Simulation summary

ordered Cd0.75Hg0.25S in Pm, #6 by PBE → mean distance from the S site to its 4 nearest neighbours 2.577 Å